First-principles data

Calculations on tetragonal AuY4Zn (space group P4/mmm, #123) with DFT (PBEsol) yield a mean density of states in a window of roughly ±0.2 eV centred on E_F of 1.521 states/eV per atom, a G_VRH of 26.88 GPa, a modulus of elasticity (Hill average) of 69.48 GPa, a c11 of 85.15 GPa, a c12 of 44.18 GPa and a c13 of 42.92 GPa.
With r2SCAN+D3(BJ)-ATM, we obtain for tetragonal Cl4CsRb2Tl (space group I4/mmm, #139) a m_h* (harmonic average over directions) of 0.728 mₑ and a maximum zone-centre phonon frequency ω_max of the modelled cell of 154.3 1/cm.
Calculations on orthorhombic Ir2Pt (space group Immm, #71) with hybrid DFT (HSE06) yield a mean density of states in a window of roughly ±0.2 eV centred on E_F of 0.885 states/eV per atom and a mean magnitude of the group velocity on the Fermi surface of 5.526 10⁵ m/s.
With DFT (r2SCAN), we obtain for cubic CaNaP (space group F-43m, #216) a calculated lowest direct band-gap energy E_dir of 2.330 eV.
With SCAN+rVV10, we obtain for cubic AuIRb2 (space group Fm-3m, #225) a m_h* (harmonic average over directions) of 0.763 mₑ.
With PBEsol+D3(BJ)+SOC, we obtain for rhombohedral AsBeCs2PRb2 (space group R3m, #160) (ε_biax = +2.25% in the (0001) plane, all other strains zero) a calculated lowest direct band-gap energy E_dir of 0.763 eV.
Calculations on cubic CsN4RbV2 (space group F-43m, #216) with DD-RSH-CAM yield a calculated bandgap energy of 1.39 eV.
With DFT (PBEsol), we obtain for Sr4PbTeSe4 (space group I4/m) a static k value of 20.1.